Crystal  Space group  System  Theory  Remark  Result
CuPdSr2As2  P-6m2, hexagonal  substitutional lanthanum impurity at the strontium site, 1 in 8  PBEsol  doubtful  density of states within about 0.4 eV of the Fermi level 0.215 states/eV per atom
Mo3Nb3CN5  P3m1, trigonal  -  PBEsol  -  density of states within about 0.4 eV of the Fermi level 0.440 states/eV per atom
Au6CaGe2  P4/mmm, tetragonal  neutral interstitial calcium, 36-atom cell  r2SCAN+rVV10  -  density of states within about 0.4 eV of the Fermi level 0.289 states/eV per atom
Hf2VSe6  P-31m, trigonal  -  LDA  -  density of states within about 0.4 eV of the Fermi level 0.478 states/eV per atom; spin polarisation near the Fermi level 66.73 %; largest spin moment on one atom 1.164 μB
TaZr2TiSe8  P2/m, monoclinic  -  r2SCAN+D3(BJ)  -  density of states within about 0.4 eV of the Fermi level 0.360 states/eV per atom; shear modulus (Hill average) 26.79 GPa; Young's modulus (Hill average) 64.81 GPa; Poisson's ratio (Hill average) 0.210
Ti3Pt2Ga  P4/mmm  neutral Ga-on-Pt antisite, 24-atom cell  TASK  -  density of states within about 0.4 eV of the Fermi level 0.816 states/eV per atom
Au4GaSnSb2  I4/mmm  -  SCAN+rVV10  -  density of states within about 0.4 eV of the Fermi level 0.429 states/eV per atom
Y3MnAl3Ge2  P-62m  -  HSE06  not the ground state  density of states within about 0.4 eV of the Fermi level 0.344 states/eV per atom; spin polarisation near the Fermi level 3.95 %; largest spin moment on one atom 3.780 μB
In3CuAgAu  C2/m, monoclinic  neutral gold on the silver site, 36-atom cell  BEEF-vdW  -  density of states within about 0.4 eV of the Fermi level 0.338 states/eV per atom
Au2Pt  I4/mmm, tetragonal  -  optB88-vdW  -  density of states within about 0.4 eV of the Fermi level 0.482 states/eV per atom
Ga2Cu4AuAgTe8  Imm2, orthorhombic  -  PBEsol  -  density of states within about 0.4 eV of the Fermi level 0.449 states/eV per atom; highest zone-centre vibration of the computed cell 207.5 cm⁻¹; energy of mixing from AuCu2GaTe4 and AgCu2GaTe4 in the Amm2 structure -0.297 meV/atom
VMo3Se6Te2  Cm, monoclinic  substitutional aluminum impurity at the molybdenum site (next to 6 Se), 1 in 6  r2SCAN+rVV10  -  density of states within about 0.4 eV of the Fermi level 0.398 states/eV per atom; spin polarisation near the Fermi level 13.20 %; net spin moment of the cell 3.942 μB; largest spin moment on one atom 1.351 μB
WZr2Si2  P4/mbm, tetragonal  -  r²SCAN  -  density of states within about 0.4 eV of the Fermi level 0.344 states/eV per atom
Zn2RuSc2  I4/mmm, tetragonal  substitutional indium impurity at the zinc site, 1 in 10  PBEsol  -  density of states within about 0.4 eV of the Fermi level 0.425 states/eV per atom
Rh3Sn  Fmmm  -  SOGGA  -  density of states within about 0.4 eV of the Fermi level 1.069 states/eV per atom
Pt3Mo8W  P2/m, monoclinic  neutral platinum on the molybdenum site (site 4 of 5), 24-atom cell  r²SCAN  -  density of states within about 0.4 eV of the Fermi level 0.759 states/eV per atom
Pd3IrNb4Si4  Pm, monoclinic  substitutional germanium impurity at the silicon site (site 4 of 4), 1 in 8  PBEsol  -  density of states within about 0.4 eV of the Fermi level 0.540 states/eV per atom
HfZrCGe  P-6m2  neutral Zr vacancy, 32-atom cell  r²SCAN  -  density of states within about 0.4 eV of the Fermi level 0.298 states/eV per atom
SrSc2In3  P4/mmm  Ag substituting for In (14-fold site), 1 in 12  PBEsol  -  density of states within about 0.4 eV of the Fermi level 0.708 states/eV per atom
Au4Cu2Li3  C2/m  -  PBEsol  -  density of states within about 0.4 eV of the Fermi level 0.255 states/eV per atom; shear modulus (Hill average) 35.12 GPa; Young's modulus (Hill average) 94.40 GPa; highest zone-centre vibration of the computed cell 411.8 cm⁻¹; Poisson's ratio (Hill average) 0.344; longitudinal speed of sound in a polycrystal 3.506 km/s
Pb2Sc6S  P-3m1, trigonal  -  SOGGA  -  density of states within about 0.4 eV of the Fermi level 1.118 states/eV per atom
MgLaRu  P31m  -  r²SCAN  -  density of states within about 0.4 eV of the Fermi level 0.560 states/eV per atom
Cu3Rh3S8  R-3m, rhombohedral  substitutional phosphorus impurity at the sulfur site (next to 1 Cu and 3 Rh), 3.12% P  HSE06  -  density of states within about 0.4 eV of the Fermi level 0.341 states/eV per atom
CaAu2Zn5  Immm  neutral N interstitial, 24-atom cell  vdW-DF-C09  -  density of states within about 0.4 eV of the Fermi level 0.341 states/eV per atom